{"formula": "decomposition of surface-bound CF3C(O)CC(O)CF2O to surface-bound CF2C(O)CC(CF3)O and oxygen adatom on Cu(111)", "xc": "rev-vdW-DF2", "remark": "this method missed its lab check", "forward activation barrier from the adsorbed reactant [eV]": 1.43}
{"formula": "dissociation step *CH2CCC → *CH2C + *C2 on the (10-15) facet of Ru", "xc": "optB88-vdW//rev-vdW-DF2", "remark": "the same calculation in rev-vdW-DF2 missed its lab check", "forward activation barrier from the adsorbed reactant [eV]": 1.05}
{"formula": "the reaction CH3NHCH2* → CH3NHCH* + H* on Mo(110)", "xc": "rev-vdW-DF2", "remark": "this method missed its lab check", "forward activation barrier from the adsorbed reactant [eV]": 0.53}
{"formula": "scission of chemisorbed CH3OH into adsorbed CH2OH and adsorbed H on CsCl-type RuSi(110) with Ru/Si termination", "xc": "optB88-vdW//rev-vdW-DF2", "remark": "the same calculation in rev-vdW-DF2 missed its lab check", "forward activation barrier from the adsorbed reactant [eV]": 1.22, "transition-state energy relative to the gas-phase reactant [eV]": 0.61}
{"formula": "Al(CH3)ClF* → Al(CH3)Cl* + F* step on the Al-terminated γ-TiAl(110) slab", "xc": "r2SCAN+rVV10//rev-vdW-DF2", "remark": "the same calculation in rev-vdW-DF2 missed its lab check; the slab's lower magnetic state isn't used", "forward activation barrier from the adsorbed reactant [eV]": 0.69, "transition-state energy relative to the gas-phase reactant [eV]": -1.33}
{"formula": "surface reaction BC(ads) → B(ads) + C(ads) on NbSi2(10-12) with Si termination", "xc": "rev-vdW-DF2", "remark": "this method missed its lab check; the saddle has no imaginary mode on a rigid slab; the surface itself rearranges; the barrier may be too low, as DFT didn't follow the whole path", "forward activation barrier from the adsorbed reactant [eV]": 1.34}
{"formula": "transfer of CH3C(CH2)(CH3)N from adsorbed Mo(CH3C(CH2)(CH3)N) onto the Si-terminated Mo3Si(110) surface leaving Mo as an adatom", "xc": "r2SCAN+rVV10//rev-vdW-DF2", "remark": "the same calculation in rev-vdW-DF2 missed its lab check; the saddle has no imaginary mode on a rigid slab; an earlier saddle may be higher", "forward activation barrier from the adsorbed reactant [eV]": 0.94}
{"formula": "loss of one H atom from adsorbed CH3C(CH2)CH2 to the Al/Ir-terminated IrAl(110) surface, leaving CH3C(CH)CH2* and H*", "xc": "r2SCAN+rVV10//rev-vdW-DF2", "remark": "the same calculation in rev-vdW-DF2 missed its lab check", "forward activation barrier from the adsorbed reactant [eV]": 0.69}
{"formula": "surface reaction SiH2F(a) → SiH2(a) + F(a) on the Si termination of hexagonal MoSi2(10-11)", "xc": "optB88-vdW//rev-vdW-DF2", "remark": "the same calculation in rev-vdW-DF2 missed its lab check; the surface itself rearranges; a pose with a barely broken bond is lower; further bonds break past the saddle", "forward activation barrier from the adsorbed reactant [eV]": 0.07}
{"formula": "the reaction cyclo[C(CHC)CHCHCHCH]* → cyclo[C(CHC)CCHCHCH]* + H* on Al-terminated RuAl(100)", "xc": "optB88-vdW//rev-vdW-DF2", "remark": "the same calculation in rev-vdW-DF2 missed its lab check; the program warned about an electronic state", "forward activation barrier from the adsorbed reactant [eV]": 1.50}
{"formula": "the reaction OSiO* → SiO* + O* on Si-terminated IrSi(011) (axes b < a < c)", "xc": "r2SCAN+rVV10//rev-vdW-DF2", "remark": "the same calculation in rev-vdW-DF2 missed its lab check", "forward activation barrier from the adsorbed reactant [eV]": 1.47}
{"formula": "decomposition of surface-bound CH3CH2CHC to surface-bound CH3CHCHC and hydrogen adatom on Ni(111)", "xc": "rev-vdW-DF2", "remark": "this method missed its lab check", "forward activation barrier from the adsorbed reactant [eV]": 0.81}
{"formula": "elementary step CHNH2* + * → CHNH* + H* on tetragonal WSi2(112) with Si termination", "xc": "RPBE//rev-vdW-DF2", "remark": "the surface itself rearranges", "forward activation barrier from the adsorbed reactant [eV]": 0.79}
{"formula": "Co(CO)2* → Co(CO)* + CO* on Al/Co-terminated CoAl(110)", "xc": "rev-vdW-DF2", "remark": "this method missed its lab check", "forward activation barrier from the adsorbed reactant [eV]": 0.57}
{"formula": "formation of 2 O* from surface-bound O2 on the (111) facet of Rh with CH2CHCH2 already adsorbed at an areal density of 2.0 nm⁻²", "case": "A = 1.01 nm²", "xc": "rev-vdW-DF2", "remark": "this method missed its lab check on clean surfaces' barriers", "forward activation barrier from the adsorbed reactant [eV]": 0.06, "transition-state energy relative to the separately adsorbed products [eV]": 2.73}
{"formula": "the reaction cyclo[C(CH2CH3)(O)CHCHCHCH]* → cyclo[C(CH2CH3)(O)CHCCHCH]* + H* on Ir(211)", "xc": "r2SCAN+rVV10//rev-vdW-DF2", "remark": "the same calculation in rev-vdW-DF2 missed its lab check", "forward activation barrier from the adsorbed reactant [eV]": 1.03}